{"formula": "thermal ALD of Ni2Al3 on Al-terminated Ni2Al3(10-11) from NiCp2, then AlCl3, then H2", "case": "doses: 10 Pa for 2 s then 100 Pa for 10 s then 100 Pa for 10 s, with 5 s purges", "xc": "a mean-field microkinetic model on rev-vdW-DF2 (worse than guessing on published processes)", "remark": "this model missed its lab check; the model has no sink for the precursor's carbon, so any that stays limits growth; no growth of Ni2Al3, with solid C favoured; that may be false, as this functional puts deposition too far uphill; not yet steady", "net Al GPC at 400 °C [atoms/nm²]": -0.027, "net Ni GPC at 400 °C [atoms/nm²]": -0.016}
{"formula": "thermal ALD of TiAl on Al-terminated γ-TiAl(110) from TiCpCl3, then Al(C2H5)3", "case": "doses: 10 Pa for 2 s then 100 Pa for 10 s, with 5 s purges", "xc": "a mean-field microkinetic model on r2SCAN+rVV10//rev-vdW-DF2 (worse than guessing on published processes)", "remark": "this model missed its lab check; the model has no sink for the precursor's carbon, so any that stays limits growth; the slab's lower magnetic state isn't used; no growth of TiAl, with solid TiC favoured; that may be false, as this functional puts deposition too far uphill", "net Al GPC at 100 °C [atoms/nm²]": 0.00, "net Ti GPC at 100 °C [atoms/nm²]": 0.00, "net Al GPC at 200 °C [atoms/nm²]": 0.013, "net Ti GPC at 200 °C [atoms/nm²]": 0.00, "net Al GPC at 300 °C [atoms/nm²]": 0.00, "net Ti GPC at 300 °C [atoms/nm²]": 0.00}
{"formula": "thermal ALD of IrAl on Al/Ir-terminated IrAl(110) from Ir(C2H4)2Cp, then Al(CH3)3", "case": "doses: 10 Pa for 2 s then 100 Pa for 10 s, with 5 s purges", "xc": "a mean-field microkinetic model on r2SCAN+rVV10//rev-vdW-DF2 (worse than guessing on published processes)", "remark": "this model missed its lab check; the model has no sink for the precursor's carbon, so any that stays limits growth; no growth of IrAl, with solid C favoured; that may be false, as this functional puts deposition too far uphill", "net Al GPC at 300 °C [atoms/nm²]": 0.010, "net Ir GPC at 300 °C [atoms/nm²]": 0.00}
{"formula": "thermal ALD of ZrAl3 on Al-terminated D023-ZrAl3(110) from Zr(CH3O)(MeCp)2(CH3), then Al(CH3)2Cl, then H2", "case": "doses: 10 Pa for 2 s then 100 Pa for 10 s then 100 Pa for 10 s, with 5 s purges", "xc": "a mean-field microkinetic model on r2SCAN+rVV10//rev-vdW-DF2 (worse than guessing on published processes)", "remark": "this model missed its lab check; the model has no sink for the precursor's carbon, so any that stays limits growth; no growth of ZrAl3, with solid C favoured; that may be false, as this functional puts deposition too far uphill; the co-reactant alone keeps depositing its own metal", "net Al GPC at 300 °C [atoms/nm²]": 0.50, "net Zr GPC at 300 °C [atoms/nm²]": 0.00}
{"formula": "thermal ALD of CuAl on Al/Cu-terminated η2-CuAl(001) (axes b < c < a) from Cu(hfac)(cod), then AlH3(N(CH3)3)", "case": "doses: 10 Pa for 2 s then 100 Pa for 10 s, with 5 s purges, cod: 1,5-cyclooctadiene, hfac: hexafluoroacetylacetonate", "xc": "a mean-field microkinetic model on RPBE//rev-vdW-DF2 (worse than guessing on published processes)", "remark": "this model missed its lab check; the precursor already loosens a ligand as it lands; the model has no sink for the precursor's carbon, so any that stays limits growth; some by-products' volatility is assumed; saturation is unsure, as dense layers rebuild the surface; the cycles deposit an excess of the co-reactant's metal, with solid Al2O3 favoured; the co-reactant alone keeps depositing its own metal", "net Al GPC at 100 °C [atoms/nm²]": 1300, "net Cu GPC at 100 °C [atoms/nm²]": 0.00, "net Al GPC at 200 °C [atoms/nm²]": 130000, "net Cu GPC at 200 °C [atoms/nm²]": 0.00, "net Al GPC at 300 °C [atoms/nm²]": 1.7e+06, "net Cu GPC at 300 °C [atoms/nm²]": 0.14}
{"formula": "thermal ALD of CoAl on Al/Co-terminated CoAl(110) with the dosing sequence Co(tmeda)Cl₂ → Al(CH₃)₃ → H₂", "case": "doses: 10 Pa for 2 s then 100 Pa for 10 s then 100 Pa for 10 s, with 5 s purges, tmeda: tetramethylethylenediamine", "xc": "a mean-field microkinetic model on RPBE//rev-vdW-DF2 (worse than guessing on published processes)", "remark": "this model missed its lab check; the model has no sink for the precursor's carbon, so any that stays limits growth; the cycles deposit an excess of the co-reactant's metal, with solid C favoured; the co-reactant alone keeps depositing its own metal", "net Al GPC at 400 °C [atoms/nm²]": 10, "net Co GPC at 400 °C [atoms/nm²]": 0.012}